Crystal; Space group; Theory; Result
Na13Zn4As3; R3m; PBE; "D_calc 2.58 g/cc; E_hull (compound itself excluded from the hull) 55 meV atom⁻¹; atomization energy per atom 1.58 eV atom⁻¹; DOS at EF 0.26 per eV per atom"
Nb2Li3S4Cl; R-3m; r²SCAN; "D_calc 3.88 g/cc; E_hull (compound itself excluded from the hull) 9 meV atom⁻¹; atomization energy per atom 4.68 eV atom⁻¹"